DFT results

| Formula | Space group | Theory | Result | measured |
|---|---|---|---|---|
| CrLiS2 | P-3m1 | DFT-r2SCAN | largest sphere-integrated spin magnetic moment 2.72 μB | ordered moment = 2.26 μB (for Cr, powder neutron diffraction) |
| C6H8N2O3S | P21/c | r2SCAN+rVV10 | electron mass parallel to the a-axis 1.1 m0; electron mass parallel to the b-axis 29 m0 | - |
| C20H20Cl2N2O4 | P-1 | r2SCAN + spin-orbit coupling | valence-band spin splitting 0.00 meV; linear spin-splitting coefficient for holes 0.00 eV Å; energy separation of the spin-split conduction bands 0.00 meV; conduction-band spin-splitting coefficient α 0.00 eV Å | - |
| PdZrHf4 | P4/mmm | DFT-r2SCAN | average QTAIM charge of Hf 0.41 e; average QTAIM charge of Zr 0.13 e; average QTAIM charge of Pd -1.46 e | - |
| Sr2MgRh4Sb3 | P-4m2 | DFT-r2SCAN | plasma energy ħω_p 3.22 eV; rms band velocity at the Fermi level 3.68 ×10⁵ m/s; interconnect figure of merit ρλ 19.0 ×10⁻¹⁶ Ω m²; ħω_p,min 2.70 eV; largest principal value of ω_p 3.45 eV; ρλ product along the best axis 16.8 ×10⁻¹⁶ Ω m² | - |
| MgGaBr3 | Pnma | r2SCAN+rVV10 | electric field gradient (EFG) V_zz at magnesium nuclei 0.22 ×10²¹ V/m²; magnesium electric field gradient (EFG) asymmetry parameter 0.76; magnitude of the Mg quadrupole coupling constant 1.07 MHz; highest Mg NQR frequency 0.295 MHz; electric field gradient (EFG) V_zz at gallium nuclei -2.60 ×10²¹ V/m²; gallium electric field gradient (EFG) asymmetry parameter 0.80 | - |
| Ru6ScAs4 | P-6m2 | DFT-r2SCAN | shear modulus of elasticity 95.4 GPa; modulus of elasticity 250 GPa; Poisson's ratio (μ) 0.31; ρ 9.55 g/cm3; bulk modulus 222 GPa; universal elastic anisotropy (A_U) 0.08 | - |
| Mg2NaK3Cl8 | P-3m1 | r2SCAN+rVV10 | shortest Mg–Cl bond length 2.27 Å; shortest Na–Cl bond length 2.67 Å; shortest K–Cl bond length 2.94 Å | - |
| WPtRbO6 | Imma | DFT-r2SCAN | electric field gradient (EFG) V_zz at rubidium nuclei -0.54 ×10²¹ V/m²; rubidium electric field gradient (EFG) asymmetry parameter 0.41; magnitude of the Rb quadrupole coupling constant 1.74 MHz; highest Rb NQR frequency 0.893 MHz; electric field gradient (EFG) V_zz at tungsten nuclei 16.4 ×10²¹ V/m²; tungsten electric field gradient (EFG) asymmetry parameter 0.65 | - |
| β-triniobium octachloride | R-3m | r2SCAN+rVV10 | electron eff. mass (ab plane) 5.0 m0 | - |
| chalcopyrite AgGaSe2 | I-42d | DFT-r2SCAN | mean Bader basin volume V_Bader of Ag 23.5 Å^3; mean Bader basin volume V_Bader of Ga 14.8 Å^3; mean Bader basin volume V_Bader of Se 30.6 Å^3 | - |
| Cu3Sn(PO4)4 | Pm | DFT-HSE06 | calculated E_gap 1.45 eV | - |